Calculated properties

formula	symmetry	theory	mean density of states in a window of roughly ±0.2 eV centred on E_F [states/eV per atom]	average Fermi velocity [10⁵ m/s]
LaAg2Zn	R-3m, no. 166	LAK	0.733	4.584